Simulation summary

Crystal, System, Functional, Remark, Result
"freestanding ZrO2 membrane with (001) faces and 2 cation layers, derived from the polar oIII polymorph (Pca2_1)", "polar c axis, bare surfaces, positive and negative faces defined by the polarization before relaxation", HSE06 on r2SCAN+rVV10 geometries, "not checked against measurements; the film left that phase as it relaxed, and what it became depends on the search; the k-mesh can miss a band edge", IP of the P+ surface 8.19 eV; IE of the P⁻ face 8.19 eV; electron affinity of the positive polar surface 2.69 eV; EA (negative polar face) 2.69 eV; calculated band gap (counting any surface states) 5.51 eV
free-standing (112) slab of tetragonal (P42/nmc) HfO2 with 8 cation layers, "planes indexed in a 3.6 × 3.6 × 5.2 Å lattice, strained by +1.5% along both in-plane axes, bare surfaces", r2SCAN+rVV10, the same calculation in HSE06 missed its lab check; it may have no barrier to the lower form; only metastable; the k-mesh can miss a band edge, depth of the bulk valence band maximum below the higher of the two surface vacuum levels 7.11 eV; ionization energy from the bulk VBM at the surface with the lower vacuum level 6.31 eV